B3 aluminum monophosphide was studied in PBEsol (partly with r2SCAN force constants) + Boltzmann transport (3- and 4-phonon scattering) (remark: only informally compared with measurements), where its κ_ph at 300 K for monoisotopic material equals 82.7 W/(m K).
La₃MgBi₅ [P6₃/mcm] (r2SCAN-optimized geometry) was studied in r2SCAN + Boltzmann transport with a constant mean free path (remark: not checked against measurements; without dispersion, so weakly bound layers or chains may lie too far apart), where its orbital magnetoresistance with the field perpendicular to the current (three-axis average, field × mean free path = 100 T nm) equals 6.5 %, its orbital magnetoresistance with the field perpendicular to the current (three-axis average, field × mean free path = 1000 T nm) equals 96 %, its longitudinal orbital magnetoresistance Δρ/ρ at Bℓ = 100 T nm, averaged over three axes equals 2.6 % and its longitudinal orbital magnetoresistance Δρ/ρ at Bℓ = 1000 T nm, averaged over three axes equals 27 %.
the gas-phase dissociation SnBrI2 → SnBrI + I was studied in B2GP-PLYP-D3(BJ)//ωB97X-D3(BJ) (remark: not checked against measurements), where its D_0 equals 0.95 eV.
Within unimolecular rate theory on r2SCAN-D4//PBE0-D3(BJ), gaseous TaBr5 (10 Pa in 100 Pa of N2) (remark: the same calculation in ωB97M-V missed its lab check on main-group rates) is found to have an upper-limit log10 k_tot (k_tot in s⁻¹), single-step unimolecular dissociation, all channels, 100 °C of -22.5, an upper-limit log10 k_tot (k_tot in s⁻¹), single-step unimolecular dissociation, all channels, 200 °C of -14.1, an upper-limit log10 k_tot (k_tot in s⁻¹), single-step unimolecular dissociation, all channels, 300 °C of -8.8, an upper-limit log10 k_tot (k_tot in s⁻¹), single-step unimolecular dissociation, all channels, 400 °C of -5.1 and a lower bound on the temperature at which the total one-step unimolecular decomposition rate reaches 0.01 s⁻¹ of 530 °C.
Within PBEsol ΔSCF on r2SCAN+rVV10 geometries, a B atom (bonded to 3 Cl, and to O of the surface) of intact adsorbed BCl3 on bare amorphous InGaZnO4 (coverage 0.86 per nm²) (remark: not checked against measurements; one small patch, and a learned potential made the glass; partly dissociated, with a bond stretched by over 18%; at best metastable, as a reacted form is lower) is found to have a B 1s core-level shift with respect to B bound to 3 Cl atoms in gaseous BCl₃ of -1.11 eV.
the gas-phase dissociation NbF5(OH2)⁺ (rearranged) → NbF5⁺ + H2O was studied in ωB97M-V//ωB97X-D3(BJ) (remark: not checked against measurements), where its E_diss at 0 K equals 2.32 eV.
Within scalar-relativistic r2SCAN, a neutral Zn atom interacting with a neutral Se atom in vacuum (most stable electronic state found) is found to have a highest occupied molecular orbital (HOMO) energy at r = 0.25 Å of -2.02 eV, a highest occupied molecular orbital (HOMO) energy at r = 0.3 Å of -2.85 eV, a highest occupied molecular orbital (HOMO) energy at r = 0.35 Å of -5.40 eV, a highest occupied molecular orbital (HOMO) energy at r = 0.4 Å of -4.35 eV, a highest occupied molecular orbital (HOMO) energy at r = 0.45 Å of -3.65 eV and a highest occupied molecular orbital (HOMO) energy at r = 0.5 Å of -2.45 eV.
Within PBE0-D3(BJ)//ωB97X-D3(BJ), an intermediate of the gas-phase ligand exchange TiF4 + Al(N(CH3)2)3 → Ti(N(CH3)2)F3 + Al(N(CH3)2)2F (in the singlet state, with the new bonds and those yet to be cleaved) (remark: not checked against measurements) is found to have a relative enthalpy at 298 K (vs. separated reactants) of -168.8 kJ/mol.
An O atom (bonded to 3 In and 1 Zn; 3.87 Å from the defect) at interstitial H (charge -1; as H on metal; nearest metals In at 1.9 Å, In at 2.0 Å, Ga at 2.8 Å, Ga at 3.0 Å and In at 3.5 Å) in a-InGaZnO (In:Ga:Zn = 3:2:1) was studied in HSE06 on r2SCAN geometries (remark: such values missed their lab check; a learned potential made the glass; the structure isn't a minimum in HSE06; usually not the lowest form at this charge), where its ¹⁷O quadrupolar coupling constant C_Q equals 4.29 MHz.
The reaction Si-C + H2 → Si-H + H-C of one molecule with one Si-C bond in carbon-bridged OSG (SiCOH) with bridging CH₂:O = 1:3 (model Si₃₂C₁₆O₄₈H₃₂) (one site picked for a low-lying product, d(Si–C) = 1.87 Å, attacked Si bound to 2 O + 2 C, leaving C to 2 H + 2 Si, ∠Si–C–X = 107°, 111°, 116°) was studied in PBE0-D3(BJ) on r2SCAN+rVV10 geometries (remark: not checked against measurements; the glass is a bond-switching model), where its E(pre-reaction complex) − E(empty glass) − E(free molecule) equals -0.15 eV.
Si-Sn bond breaking by OH⁻(aq) in SiGeSn modeled as a SiH₃-SnH₃ cluster (1 M etchant, 3 more waters treated explicitly, associative channel) was studied in LC-ωPBE-D3(BJ)/SMD//B3LYP-D4 (remark: this method missed its lab check; the change with temperature is unreliable), where its log10 k (Eyring, per bond, k in s⁻¹, 80 °C, 1 M etchant) equals 2.7.
Within LAK + Boltzmann transport with a constant relaxation time, Mg₃Au [P3̄c1] (r2SCAN-optimized geometry) (remark: the same calculation in r2SCAN missed its lab check on Hall coefficients for a constant mean free path; a component's sign depends on the scattering that is assumed) is found to have an ordinary low-field Hall coefficient R_H for B ∥ a at 295 K (negative for electrons) of 1.59 ×10⁻¹⁰ m³/C, a R_H (ordinary, B → 0, B ∥ c, T = 295 K, negative if electron-like) of 0.092 ×10⁻¹⁰ m³/C and an ordinary ⟨R_H⟩ (295 K, B → 0, orientation average) of 1.09 ×10⁻¹⁰ m³/C.
the gas-phase dissociative ionization e⁻ + Sb2 → Sb⁺ + Sb + 2 e⁻ (parent molecule: diantimony) was studied in B2GP-PLYP-D3(BJ)//ωB97X-D3(BJ) (remark: not checked against measurements; an atom's spin-orbit lowering may be too small), where its E_th (thermochemical, 0 K) equals 11.55 eV.
An O atom (bonded to 3 Ga at 1.83 to 2.08 Å) in a-InGaZnO (In:Ga:Zn = 1:2:1) (defect-free quenched configuration #2) was studied in LAK on r2SCAN geometries (remark: such values missed their lab check; a learned potential made the glass), where its ¹⁷O quadrupolar coupling constant C_Q equals 5.12 MHz.
*CHC(CF₃)O → *CC(CF₃)O + *H over Ru(0001) was studied in RPBE//rev-vdW-DF2 (remark: not checked against measurements), where its surface reaction energy ΔE, each adsorbate in its own cell equals -0.13 eV.
an intermediate of the gas-phase ligand exchange Ni(acac)2 + BH3 → NiH(acac) + BH2OC(CH3)(CHC(CH3)(O)) (triplet, with both the old and the new bonds; acac: acetylacetonate) was studied in PW6B95-D3(BJ)//ωB97X-D3(BJ) (remark: not checked against measurements; a ground state's spin is unsure), where its relative enthalpy at 298 K (vs. separated reactants) equals -103.2 kJ/mol.
polar orthorhombic (Pca21) ZrO2 with Al on 6.25% of the cation sites and compensating vacancies on 1.56% of the O sites (clamped to the polar phase's (001) plane at -1% biaxial strain, in its own lowest orientation, one quasi-random Zr30Al2O63 cell) was studied in r2SCAN+rVV10, where its mean net Bader charge of Al equals 2.60 e, its mean net Bader charge of Zr equals 2.69 e and its mean net Bader charge of O equals -1.36 e.
The reaction SiMe3(NMe2) → SiMe3* + NMe2* (dissociative adsorption) on bare TiN(100) facet (1.16 nm² supercell) was studied in rev-vdW-DF2//r2SCAN+rVV10 (remark: not checked against measurements), where its E_rxn (product vs. separated reactants) equals -0.25 eV and its product energy referenced to the separated reactants, at the energetically preferred site found equals -0.65 eV.
substitutional Se on the Ge site in a freestanding puckered GeSe monolayer was studied in rev-vdW-DF2 (remark: a carrier spreads over the cell; the same atoms are lower as another defect; such values missed their lab check), where its acceptor level (0/-1) above E_v equals 0.37 eV, its acceptor level (0/-1) below E_c equals 0.82 eV and its (0/-1) transition level referenced to vacuum equals -4.34 eV.
the reaction cyclo[CH(SiCl3)CHCHCHCH]* → cyclo[CH(SiCl2)CHCHCHCH]* + Cl* on Si-terminated MnP-type RhSi(011) (axes b < a < c) was studied in r2SCAN+rVV10//rev-vdW-DF2 (remark: not checked against measurements), where its surface reaction energy ΔE, each adsorbate in its own cell equals -1.73 eV.
the gas-phase reaction GeMeF3 → GeMeF2 + F was studied in a collision-limit estimate on CCSD(T)//PBE0-D3(BJ) (remark: not checked against measurements), where its common logarithm of an upper bound on the high-pressure-limit rate constant in s⁻¹ at 200 °C equals -42.3, its common logarithm of an upper bound on the high-pressure-limit rate constant in s⁻¹ at 300 °C equals -31.8 and its common logarithm of an upper bound on the high-pressure-limit rate constant in s⁻¹ at 400 °C equals -24.4.
Within RPBE-D3//r2SCAN+rVV10, AlMe3 adsorbed on amorphous Si3N4 with 4.3 NH2 and 4.3 NH per nm² (undissociated, 0.86 molecules/nm²) (remark: not checked against measurements; one small patch, and a learned potential made the glass; counts from the monomer, though the vapour can be largely dimers; the surface is metastable, as it has a lower form) is found to have an energy of adsorption, negative when adsorption is favorable of -1.50 eV.
the oxidative addition reaction Pt(CH₃)₂ + SiH₂Cl₂ → Pt(SiH₂Cl)(CH₃)₂Cl in the gas phase was studied in CCSD(T)//ωB97X-D3(BJ) (remark: the same calculation in ωB97M-V missed its lab check on transition metals' reaction enthalpies), where its enthalpy change from reactants to products at 298 K equals -87.3 kJ/mol.
One impact of a neutral 4 eV Xe atom on clean (111)-oriented platinum surface (incidence angle 45° from the surface normal, impact parameters 1.08 and 1.87 Å to two top-layer Pt atoms, slab at 0 K, depth measured from the topmost host atom, positive inward) was studied in r2SCAN molecular dynamics (remark: one trajectory, not a mean), where its potential energy change at 1.3 fs equals -0.07 eV, its potential energy change at 27.2 fs equals -0.10 eV, its potential energy change at 53.6 fs equals -0.12 eV, its potential energy change at 80.1 fs equals -0.02 eV, its potential energy change at 107.4 fs equals 0.49 eV and its potential energy change at 137.1 fs equals 1.29 eV.
Within r2SCAN+rVV10//rev-vdW-DF2, PF₃-covered Rh(211) (supercell area of 1.07 nm²) (remark: the slab's lower magnetic state isn't used) is found to have an E_ads per adsorbate at 0.9 nm⁻² (average, negative = bound) of -2.27 eV, an E_ads per adsorbate at 1.9 nm⁻² (average, negative = bound) of -2.28 eV, an E_ads per adsorbate at 2.8 nm⁻² (average, negative = bound) of -2.28 eV, an E_ads per adsorbate at 3.7 nm⁻² (average, negative = bound) of -2.28 eV, an E_ads per adsorbate at 4.7 nm⁻² (average, negative = bound) of -2.25 eV and an E_ads per adsorbate at 5.6 nm⁻² (average, negative = bound) of -2.16 eV.
Within ωB97M-V//ωB97X-D3(BJ), gaseous Ga(MeCp)Me⁺ (cation of: methyl(methylcyclopentadienyl)gallium) is found to have a 2S+1 (ground state) of 1.
Al₂O₃ (amorphous, initially bare) after HCl adsorption to a surface coverage of 9.9 per square nanometer (1.11 nm² supercell) was studied in r2SCAN+rVV10 (remark: a rebuilt layer, which a real surface needn't reach; one patch of a glass that a learned potential made), where its ⟨q_Bader⟩, added Cl, CN_Al = 1 equals -0.82 e and its average Cl–Al distance for added Cl with 1 bonded Al neighbours equals 2.132 Å.
The reaction Si-O + H2O → Si-OH + H-O of one molecule with one Si-O bond in amorphous-phase ZrSiO₄ (attack at Si with 4 O nearest neighbors, breaking a typical 1.67 Å bond to O, which has 1 Si and 2 Zr neighbors and bond angles of 126° and 129° with that bond) was studied in r2SCAN on r2SCAN+rVV10 geometries (remark: barely checked against measurements; a learned potential made the glass; other bonds change too; probably about 0.2 eV too low, to judge by coupled cluster on molecules; the search is unsure in glasses with a metal; the attacked bond doesn't fully break), where its E_TS (vs. free gas + empty glass) equals 1.42 eV.
the gas-phase reaction Co(CO)2(NO)(N2) → Co(CO)(NO)(N2) + CO was studied in a collision-limit estimate on ωB97M-V//PBE0-D3(BJ) (remark: not checked against measurements; the functionals disagree widely; spin-contaminated), where its common logarithm of an upper bound on the high-pressure-limit rate constant in s⁻¹ at 200 °C equals 5.9, its common logarithm of an upper bound on the high-pressure-limit rate constant in s⁻¹ at 300 °C equals 8.1 and its common logarithm of an upper bound on the high-pressure-limit rate constant in s⁻¹ at 400 °C equals 9.6.
Within HSE06+D3(BJ)//r2SCAN+rVV10, Rh_4 on single-layer MoSe₂ (no reaction with the surface) (remark: the same calculation in r2SCAN+rVV10 missed its lab check; the flat form isn't level) is found to have an energy of the heaped or upright form less the flat-lying form of -0.66 eV.
gaseous MoCl2(OMe)⁻ (quintet, anion of: dichloro(methoxo)molybdenum) was studied in r2SCAN-D4//ωB97X-D3(BJ), where its spin-state splitting E_triplet − E_quintet (no ZPE) equals 0.55 eV.
Within r2SCAN on HSE06 geometries, substitutional Si on the Zr site in monoclinic zirconium(IV) oxide [P2₁/c] (charge +1, spin 1/2, about C1 symmetry, nucleus: Zr with 7 O at 2.04 to 2.30 Å, 3.51 Å from the atom with the most spin) (remark: the isotropic part lacks core polarization; in a test radical the isotropic part was over 25% off the all-electron value) is found to have a b(⁹¹Zr) (axial hf coupling, A∥ = a + 2b) of -0.37 MHz.